Calculated properties

Formula; Symmetry; System; Method; Remark; Result
elemental ruthenium (Ru); -; migration of the Cu_Ru–Vac_Ru pair, path: the lowest for long-range travel; RPBE; the same calculation in PBEsol missed its lab check; "migration volume (positive if pressure raises the barrier) 1.8 Å³; ∂Em/∂ε_biax in the (001) plane, tensile strain positive -49 meV/%; lowest (signed) strain coefficient of the migration energy among orientations, under uniaxial tension along [100] -43 meV/%; (∂Em/∂ε)_max over orientations, uniaxial stress along [100], tension positive 30 meV/%"
WC-type tantalum(III) nitride; -; C diffusing interstitially, path: the lowest for long-range travel; RPBE; "a rival form or path lies close; a doubtful electronic state; not checked against measurements"; "migration volume (positive if pressure raises the barrier) -1.0 Å³; ∂Em/∂ε_biax in the (001) plane, tensile strain positive -147 meV/%; lowest (signed) strain coefficient of the migration energy among orientations, under uniaxial tension along [100] -120 meV/%; (∂Em/∂ε)_max over orientations, uniaxial stress along [100], tension positive -18 meV/%"
C; Fd-3m; B migration by the vacancy mechanism, path: the lowest for long-range travel, on C's site, paired with a vacancy of C, charge -1; DFT-r2SCAN; this method missed its lab check; "migration volume (positive if pressure raises the barrier) -0.4 Å³; rate of change of the diffusion barrier with equibiaxial tensile strain in the (001) plane, lowest value over orientations 2 meV/%; dE_m/dε for in-plane biaxial strain, (001) plane (ε > 0 in tension, max. over orientations) 56 meV/%; lowest (signed) strain coefficient of the migration energy among orientations, under uniaxial tension along [110] -145 meV/%; (∂Em/∂ε)_max over orientations, uniaxial stress along [110], tension positive 200 meV/%"
ferroelectric orthorhombic hafnium(IV) oxide; -; Ta diffusing interstitially, path: the lowest for long-range travel along one line, charge +2; DFT-r2SCAN; "depends on the cell's size; a rival form or path lies close; not checked against measurements"; migration volume (positive if pressure raises the barrier) 4.5 Å³